First-principles data

r2SCAN meta-GGA predicts that Ba2CrNbS6 (C2/m) has a maximum local spin magnetic moment μ_spin within a sphere of 2.61 μ_B.

r2SCAN+rVV10 predicts that Ge3As2Te6 (R3m) has a density of states at the Fermi energy of 0.077 per eV per atom.

r2SCAN+U predicts that IrFeCu2O4 (P-3m1) has a Fe spin moment magnitude (with SOC) of 4.00 μ_B.

r2SCAN meta-GGA gives PtPd6Fe2 (P2_1/c) a ΔEf of -0.11 eV/atom.

r2SCAN meta-GGA predicts that Ni12VGe3 (P4/mmm) has a bulk modulus K of 220 GPa.

r2SCAN meta-GGA gives Rh6LaGeSb3 (P-6m2) a ρλ along the worst axis of 20.1 ×10⁻¹⁶ Ω m².

HSE06 hybrid DFT predicts that Tl2Li2GeTe4 (Fmm2) has a calculated smallest valence-to-conduction band separation at the same k-point of 1.01 eV, a calculated Eg (with SOC) of 0.80 eV and a calculated direct band gap with SOC of 0.83 eV.

r2SCAN meta-GGA predicts that Ga3V4 (I4/mmm) has a net spin moment of 0.00 μB/atom.